Calculated properties

According to DFT (r2SCAN), Zn_Al at the Al core of the 30° Shockley partial dislocation in cubic aluminum antimonide in #216 (Burgers vector 1/6⟨112⟩, line along ⟨110⟩, glide plane (111), core structure: glide set, with its core atoms paired along the line, one defect per 17.5 Å of line) has a nearest-neighbor distance of Zn in bulk, q = -1 of 2.64 Å and a q_Löwdin(Zn), bulk, defect charge -1 of 1.17 e.